Computed values

At the RPBE ΔSCF on r2SCAN+rVV10 geometries level, a Cl atom (bonded to Hf; accepting 2 H bonds from N; one of 4 alike) of intact adsorbed HfCl4 on TiN(111), with a full layer of NH in the places of the next N (coverage 1.08 per nm²) (remark: its lab check passed, but had no case like this; an idealized termination) shows a Cl 2p3/2 core-level binding energy (CLBE, Fermi-level reference, aligned to one measured peak) of 198.03 eV.
At the HSE06 ΔSCF on r2SCAN+rVV10 geometries level, a C atom (in C5H7O2, which has no bond to the surface; bonded to 3 H and C; one of 2 alike) of reacted acetylacetone (enol) (split into C5H7O2 (with no bond to the surface) and H (on N)) on GaN(10-10), with one NH2 on each top Ga and one H on each top N (coverage 1.01 per nm²) (remark: not checked against measurements; other products may be lower) shows a carbon 1s core-level shift relative to C bonded to 3 H and C in acetylacetone vapour, averaged over 2 such atoms of -1.68 eV.
According to LAK + Landauer transport, Mg substituting for Ti at the (131) twin boundary in C54 TiSi2 (2.74 solute atoms per nm², with a the shortest axis and c the longest) (remark: the same calculation in r2SCAN missed its lab check on pure metals' clean boundaries; may not be converged) has a RA_doped − RA_clean of 0.13 fΩ m², a specific resistance of 2.04 fΩ m², a mean electron reflectance of 56.2 % and a conductance per area from the Landauer formula of 0.2753 ×10¹⁵ S/m².
According to HSE06, interstitial H near the interface of HfO2/SiO2 on Si0.75Ge0.25(001) strained to Si (0.6 Å into the amorphous SiO2 from interface 4, the lower (001) face of Si0.75Ge0.25 against SiO2, bonded to 2 Si at charge +1, bonded to 1 Si at charge -1) (remark: one site in one model; its depth differs with its charge; this method missed its lab check) has a U_eff (q = 0) of 0.50 eV.